DFT results

According to r2SCAN + a Boltzmann size-effect model, Rh2As (space group Fm-3m) ((111) top surface, current along [10-1], single crystal with fully diffuse surfaces) (remark: not checked against measurements; its bulk resistivity comes from a calculation that missed its lab check) has a resistivity of a 5 nm wide square wire at 295 K of 26.0 micro-ohm cm, a resistivity of a 10 nm wide square wire at 295 K of 15.1 micro-ohm cm and a resistivity of a 20 nm wide square wire at 295 K of 9.57 micro-ohm cm.
At the CCSD(T)//ωB97X-D3(BJ) level, gaseous PO (name: phosphorus monoxide) (remark: not checked against measurements) shows an IP_vert of 8.39 eV, an adiabatic ionization energy of 8.35 eV, an EA_vert of 0.94 eV, an adiabatic electron affinity EA_ad of 1.06 eV and a vertical photodetachment energy of the anion of 1.12 eV.
According to transition-state theory on rev-vdW-DF2//r2SCAN+rVV10, the reaction MoF6 → MoF5* + F* at a full inhibitor layer of 3-hexyne (bound by hexyne → C6H9* + ½ H2; 3.4 per nm²) on clean W(110) surface (surface cell area 1.48 nm², p = 10 Pa) (remark: not checked against measurements; a product has no bond to the surface, and might desorb; each molecule is taken to wait as the bound ion; from a constrained structure, not a true saddle; its electronic state is in doubt; with estimated vibrations) has a log10 of the rate constant of the reverse reaction in s⁻¹ at 400 °C of 8.0.
At the scalar-relativistic LDA level, a single gas-phase pair of neutral Si and Sn atoms (energies in the center-of-mass system, collision at zero impact parameter, lowest state found) (remark: not checked against measurements) shows a distance of closest approach at 1000 eV of 0.547 Å and a distance of closest approach at 3000 eV of 0.3707 Å.
According to optB88-vdW on rev-vdW-DF2 geometries, an ordered monolayer of the alcohol C10H5F17O (R-OH → RO* + H*, R = 1H,1H,2H,2H-perfluorodecyl, H* on a surface anion) on bare (0001) surface of α-Al2O3 (packing density 2.04 molecules/nm², 2 per supercell) (remark: not checked against measurements; a surface atom has sunk, which raises the work function, and another form may be as low) has an average reaction energy per adsorbate (uncoated surface and gas as reference, negative = favourable) of -3.37 eV.
At the HSE06 on r2SCAN geometries level, a Ga atom (with a share of the trapped electrons; neighbours O at 1.88, 1.91 and 2.07 Å; nearest metal In at 2.81 Å; 1.28 Å from the defect) at an O vacancy (charge 0; the missing O was bonded to 1 In and 3 Ga; nearest metals Ga at 1.3 Å, In at 2.2 Å, Ga at 2.4 Å, Ga at 3.0 Å and In at 3.5 Å) in amorphous In-Ga-O with In:Ga = 1:5 (remark: such values missed their lab check; a learned potential made the glass) shows a ⁷¹Ga quadrupole coupling constant (C_Q) of 34.7 MHz and an asymmetry parameter η of the electric field gradient tensor of 0.56.
According to HSE06 ΔSCF on r2SCAN+rVV10 geometries, a Cl atom (bonded to Zn of the surface) of reacted AlMe2Cl (split into C2H6Al (on O) and Cl (on Zn)) on hydroxylated wurtzite ZnO(0001), with 5.6 bridging OH per nm² (coverage 0.92 per nm²) (remark: not checked against measurements; the slab has an unscreened polarization field; other products may be lower) has a core-level Cl 2p3/2 binding-energy shift (relative to Cl bonded to Al in gaseous AlMe2Cl) of -3.84 eV.
According to PBEsol on r2SCAN+rVV10 geometries, a polar tetragonal (P4mm) BaTiO3(001) slab between the (001) faces of two short-circuited iridium electrodes (16 cation planes thick, ending in TiO2 below and BaO above, fcc Ir strained to fit the film, abrupt single-domain model, polarized away from the top interface) (remark: not checked against measurements; carriers spilled into the film in r2SCAN+rVV10, so barriers and fields reflect a pinned band edge, not the interface) has an internal electric field along the film normal (positive along the polarization) of -0.5 MV/cm.
At the r2SCAN level, one N atom replacing one O atom in amorphous In-Ga oxide (In:Ga atomic ratio 3:1) (O site, original bond lengths 1.82 Å (Ga), 2.23 Å (In), 2.24 Å (In)) (remark: a learned potential made the glass; not checked against measurements, and a related check on crystals missed; a single hole may be bound too weakly; one site in one model) shows an E_CBM - E(0/+) of 0.42 eV, an E_CBM - E(-/0) of 0.33 eV, an E(0/+) - E_VBM of 0.86 eV and an E(-/0) - E_VBM of 0.95 eV.
According to ωB97X-D3(BJ), gaseous BH2(NHMe) (name: (methylamino)borane) has a Hirshfeld partial charge on boron of 0.11 e, a q_Hirshfeld of each terminal H on the central B of -0.07 e and a Hirshfeld charge on the methylamido ligand of 0.02 e.
At the rev-vdW-DF2//r2SCAN+rVV10 level, the reaction O-[C5H15N2Si]* + Ru(EtCp)2 → O-Ru(EtCp)* + [C5H15N2Si]EtCp (Ru(EtCp)2 = bis(ethylcyclopentadienyl)ruthenium) at a full inhibitor layer of tris(dimethylamino)(methyl)silane (bound by SiMe(NMe2)3 + H* → SiC5H15N2* + C2H7N; 1.4 per nm²), less one molecule per cell, on amorphous SiO2 film surface with an areal OH density of 4.1/nm² (cell footprint 1.45 nm²) (remark: not checked against measurements; from a constrained structure, not a true saddle; one patch of a glass that a learned potential made; the slab has a lower form) shows a TS energy relative to separated reactants of 4.05 eV and an activation barrier relative to the adsorbed state of 5.11 eV.
According to r2SCAN, Sn at the [1-10] Σ11 (332) symmetric tilt grain boundary in bcc Mo (one Mo atom replaced by solute per 0.93 nm² of GB, 1.9 Å from the boundary plane) (remark: this method missed its lab check) has a dopant or impurity segregation energy, bulk Mo substitutional site as zero (negative if trapped) of -0.18 eV.
According to r2SCAN + T-matrix and Boltzmann transport, As on Si's site in diamond cubic Si (space group Fd-3m) (charge +1, no free-carrier scattering, 1e20 defects/cm³) (remark: this method missed its lab check on dopants that give free carriers) has a decrease in the lattice contribution to the thermal conductivity at 300 K of 39 % and a Δ(1/κ) at 300 K of 3.8 m K/kW.
At the r2SCAN level, S_As at the (111) intrinsic stacking fault in AlAs (space group F-43m) (net charge +1 e) shows a Bader charge of S at the site nearest the fault plane of -1.67 e, a nearest-neighbor distance of S on the site nearest the fault plane of 2.473 Å, a QTAIM charge of S at a site remote from the fault of -1.67 e and a nearest-neighbor distance of S far from the fault of 2.473 Å.
At the r2SCAN+rVV10 level, a Si dangling bond (backed by three C) near the interface of Al2O3 on 4H-SiC(0001) (0.8 Å into the 4H-SiC from interface 1, the Si face, (0001), of 4H-SiC against Al2O3, total charge 0, reaction: Si• + H2 → Si-H + H) (remark: one path at one site in one model; the same calculation in HSE06 missed its lab check) shows a forward activation energy of 0.51 eV, a reverse barrier of 0.08 eV and a ΔE = E_final − E_initial of 0.43 eV.
At the r2SCAN+rVV10 level, a threefold-coordinated Si atom with one dangling bond and three Si neighbours, near the interface between SiO2 and Si(001) (model no. 3) (0.8 Å into the Si from interface 2, total charge 0, reaction: Si• + H2 → Si-H + H) (remark: one path at one site in one model; the same calculation in HSE06 missed its lab check) shows an energy change from the isolated neutral dangling bond and gaseous H2 to the initial state of 0.16 eV and an energy of the separated products relative to the separated reactants of 1.25 eV.
According to PBEsol, random substitution of aluminum by rhenium in AlRe2 (space group I4/mmm) (c = 6.2/100 per lattice site, or 19% relative to Al sites only) has a g(EF), electronic density of states per atom at the Fermi level of 0.45 states/(eV atom).
At the HISS level, an O vacancy in amorphous In-Ga-Zn oxide (In:Ga:Zn = 5:1:3) (mean over samples, Fermi level at the conduction band minimum, against ½O2) (remark: a learned potential made the glass; not checked against measurements) shows a formation plus migration energy for long-range diffusion, from the lowest-energy site, charge state +2 of 3.90 eV.
At the r2SCAN+rVV10 level, a rutile cell of 8 TiO2 formula units with 2 Ti replaced with Al and 1 O atom removed (lowest-energy config. found, (101) film, ε_biaxial = +2%, SG P1) (remark: not checked against measurements) shows an ECN of Ti of 5.3, a largest titanium shift from the ideal position of 0.46 Å and a largest oxygen shift from the ideal position of 0.29 Å.
According to r2SCAN on HSE06 geometries, a missing phosphorus atom in 3C-GaP (q = +2, S = 1/2, approximately C_3v symmetry) (remark: this charge is never the stable one) has a total net spin on gallium atoms of 0.76 electrons and a total net spin on phosphorus atoms of 0.24 electrons.
According to harmonic transition-state theory on r2SCAN+rVV10//rev-vdW-DF2, the reaction H2O* + O* → 2 OH* on Si-terminated MnP-type RhSi(011) (axes b < a < c) (remark: the same calculation in rev-vdW-DF2 missed its lab check on barriers; the barrier may be too low, as DFT didn't follow the whole path) has a log10 of the reverse rate constant in s⁻¹ at 300 °C, per site at unit coverages of -5.5.
At the HSE06 on r2SCAN geometries level, interstitial C at the core of the basal 30° Shockley partial dislocation with Si core atoms in SiC (space group P63mc) (4H polytype, Burgers vector 1/3⟨1-100⟩, line along ⟨11-20⟩, glide plane (0001), core structure: glide set, with its core atoms paired along the line, one defect per 12.3 Å of line) (remark: not checked against measurements) shows an ε(+1/0) − E_VBM in the bulk of 1.52 eV, an ε(0/-1) − E_VBM in the bulk of 2.58 eV and an ε(-1/-2) − E_VBM in the bulk of 2.69 eV.
At the rev-vdW-DF2 level, the surface step CCHCHCHCHC* + O* → CCHCHCCHC* + OH* on the (0001) face of ruthenium (remark: this method missed its lab check) shows a reaction barrier referenced to the separately adsorbed reactants of 1.56 eV.
At the rev-vdW-DF2 on r2SCAN+rVV10 geometries level, one Sn atom on free-standing monolayer 1H-MoSe2 with one Mo vacancy (remark: not checked against measurements; a trap on the path costs more to leave; leaving the opening costs more) shows an Eb for penetration through the sheet, from the landing site of 0.50 eV.
According to r2SCAN+rVV10, Er on Mo's site in 2H-MoS2 (space group P63/mmc) has a QTAIM charge of the Er atom with the defect in the 0 charge state of 1.67 e, a QTAIM charge of the Er atom with the defect in the -2 charge state of 1.63 e and a QTAIM charge of the Er atom with the defect in the -3 charge state of 1.61 e.
At the r2SCAN + harmonic transition-state theory level, regular O site near the interface between amorphous In2O3 and amorphous HfO2 on top of it (2.4 Å into the amorphous In2O3 from interface 1, total charge +1, reaction: O-H → H on another O, sought towards the channel's middle) (remark: one path at one site in one model; only H's modes are counted; no tunnelling; not checked against measurements) shows a kf,H/kf,D at 125 °C of 3.8, a kf,H/kf,D at 400 °C of 2.3, a hydrogen-to-deuterium isotope effect on the backward reaction rate at 125 °C of 3.7 and a hydrogen-to-deuterium isotope effect on the backward reaction rate at 400 °C of 2.3.
At the HSE06 on r2SCAN+rVV10 geometries level, aluminum and silicon co-doped monoclinic Hf0.5Zr0.5O2 (P21/c) on 12.5% and 6.25% of cation sites respectively, with 3.12% of O sites vacant for charge compensation (unstressed, disorder represented by a single Hf13Zr13Al4Si2O62 quasirandom cell) (remark: not checked against measurements; the polar phase is strongly distorted) shows an E − E_Pca2_1 of -112.9 meV per formula unit.
At the ωB97M-V//ωB97X-D3(BJ) level, the gas-phase dissociation ZnCpEt⁺ (rearranged) → ZnCp + C2H5⁺ (remark: not checked against measurements) shows an energy change on dissociation at 0 K of 2.69 eV.
According to PBEsol ΔSCF on r2SCAN+rVV10 geometries, an O atom (bonded to C, and to Si and Ti of the surface) of intact adsorbed CF3COOH on clean (001)-oriented C54 TiSi2 surface (areal coverage of 0.64 per square nanometer) (remark: not checked against measurements; the thin slab distorts; the surface is metastable, as it has a lower form) has a BE(O 1s) + Φ(adsorbate-free surface) − BE(O 1s, O bonded to C in CF3COOH gas) of -3.23 eV.
According to RPBE//r2SCAN+rVV10, the removal of one surface atom as AlF3(g) on aluminum (100) surface, bare before adsorption, with 12.6 × 10¹⁴ F atoms/cm² adsorbed (simulation cell with a 1.27 nm² cross-section parallel to the surface) (remark: not checked against measurements; a rebuilt layer, which a real surface needn't reach; an upper bound) has an energy required for removal at the least strongly held site found, any ligands being taken from the surface of 2.03 eV.
According to HISS + transition-state theory with r2SCAN prefactors, missing oxygen atom in amorphous In-Ga-Zn oxide with In, Ga and Zn in the atomic ratio 1:3:6 (number of atoms: 154, sample index: 8) (remark: a learned potential made the glass; not checked against measurements) has a log10 D (cm²/s) at 100 °C, q = +2 of -16.9, a log10 D (cm²/s) at 200 °C, q = +2 of -13.6, a log10 D (cm²/s) at 300 °C, q = +2 of -11.5 and a log10 D (cm²/s) at 400 °C, q = +2 of -10.0.
At the ωB97M-V//ωB97X-D3(BJ) level, the gas-phase dissociation n-C5H12 → nPr + C2H5 (parent molecule: pentane) (remark: not checked against measurements) shows a D_0 of 3.71 eV.